Simulation summary

| formula | symmetry | system | functional | remark | a_iso(²⁷Al) [MHz] | ²⁷Al anisotropic hyperfine constant b (A∥ = a + 2b) [MHz] |
|---|---|---|---|---|---|---|
| wurtzite AlN | P63mc | Sc on Al's site next to a vacancy of Al, charge -2, spin 1/2, about C1 symmetry, nucleus: Al with 4 N at 1.87 to 1.90 Å, 1.87 Å from the atom with the most spin, the higher in isotropic coupling's size of 2 such | r2SCAN on HSE06 geometries | the isotropic part lacks core polarization | -29.4 | 1.00 |